BaSr3Li3AgAs4 in Cm / DFT-PBEsol / volume 24 Å³ per atom
YHgGa2Al in F222 / DFT-HSE06 / computed band gap 0.0 eV